Rb₂CrCl₅·H₂O (Pnma) was studied in r²SCAN+U, where its bulk elastic modulus equals 14 GPa.

CoBr₂·4H₂O (P2₁/c) was studied in r²SCAN+U+rVV10, where its magnetic moment equals 0.20 Bohr magnetons per atom.

Within HSE06 hybrid DFT, Rb₃TbHo₂O₆ (C2/m) (remark: 4f levels left out) is found to have a computed E_gap of 5.08 eV.

Within r2SCAN meta-GGA, YTaSi (P4/nmm) is found to have a spontaneous magnetization of 0.12 T and a spin polarization of the density of states at the Fermi level of 23 %.

HfRh₄Zn₃ (P4/mmm) was studied in r2SCAN meta-GGA, where its bulk elastic modulus equals 197 GPa.

Na₃CaEu₂BiSb₂ (Amm2) was studied in r²SCAN+rVV10 shifted to the HSE06 gap, where its index of refraction for a-polarized light (589 nm) equals 2.99, its n (E ∥ b, λ = 589 nm) equals 3.29 and its refractive index for 589 nm light polarised parallel to the c-axis equals 3.05.

Zn₄Mn₅Te₃O₁₈ (C2/c) was studied in r²SCAN+U, where its average Bader volume of Zn equals 10.3 Å3, its average Bader volume of Mn equals 10.4 Å3, its average Bader volume of Te equals 8.5 Å3 and its average Bader volume of O equals 13.1 Å3.

2H-LiNbS₂ was studied in r2SCAN meta-GGA, where its hole effective mass in the ab plane equals 0.56 m_e and its hole mass parallel to the c-axis equals 0.64 m_e.

Within r²SCAN+rVV10, La₈AsTe₄S₃ (R3̄m) is found to have a bulk elastic modulus of 69 GPa.

Cs₃Rb₃ZnF₈ (R3̄m) was studied in r2SCAN meta-GGA, where its in-plane electron effective mass m*ab equals 0.59 m_e and its electron effective mass along c equals 0.70 m_e.

BaAcMnS₄ (Cmcm) was studied in r2SCAN meta-GGA, where its spontaneous magnetization equals 0.27 T and its spin polarization of the density of states at the Fermi level equals 100 %.

Within r2SCAN meta-GGA, Rb₂YZn₃F₁₂ (R3̄m) is found to have a V/N of 16.1 Å3/atom.

Within r²SCAN+rVV10, BaLa₄S₆ (Cmcm) is found to have a principal component of the electric field gradient at the barium site of 8.34 ×10²¹ V/m², an electric field gradient asymmetry η at the barium nucleus of 0.34, a Ba NQCC (absolute value) of 47.6 MHz and a highest zero-field quadrupole resonance frequency of the Ba nuclei of 24.2 MHz.

Within r²SCAN+U, Cs₂PbCuF₆ (I4/mmm) is found to have a principal component of the electric field gradient at the cesium site of 2.74 ×10²¹ V/m², an electric field gradient asymmetry η at the cesium nucleus of 0.00, a Cs NQCC (absolute value) of 0.227 MHz, a highest zero-field quadrupole resonance frequency of the Cs nuclei of 0.049 MHz, a principal component of the electric field gradient at the lead site of -16.3 ×10²¹ V/m² and an electric field gradient asymmetry η at the lead nucleus of 0.02.

Within r2SCAN meta-GGA, Sc₅Zn₃ (P4/mmm) is found to have a logarithmic derivative of the magnetic moment with respect to volume of -0.32 and a bulk modulus of 71.5 GPa.

Within r2SCAN meta-GGA, URhSi (Pnma) is found to have an elastic modulus c44 of 64.9 GPa, an elastic modulus c55 of 70.6 GPa and an elastic modulus c66 of 87.7 GPa.